monoclinic Br<sub>6</sub>HgPdTl<sub>2</sub> (No. 12) by SevenNet-l3i5 (machine-learned potential) → VRH shear modulus G 2.30 GPa, VRH Young's modulus 6.16 GPa, ν (Hill average) 0.337, polycrystalline longitudinal sound velocity 1.326 km/s, S-wave velocity of the polycrystalline material 0.658 km/s, θ<sub>D</sub> from the mean sound velocity 65.79 K
tetragonal LaNRh<sub>2</sub>Si<sub>2</sub> (No. 139) by HSE → cell volume per atom 15.7 Å³/atom